Simulation summary

Crystal & Case & Method & Remark & C_Q(¹¹⁵In) [MHz] \\
\hline
am-InGaZnO₄ & In atom (bonded to 6 O; 3.57 Å from the defect) at interstitial H (charge +1; as a hydroxyl; nearest metals Zn at 2.4 Å, Ga at 2.5 Å, In at 2.8 Å, In at 2.9 Å and Zn at 2.9 Å) & LAK on r2SCAN geometries & such values missed their lab check, which had only other elements; a learned potential made the glass; includes a lasting rearrangement of the glass & 112 \\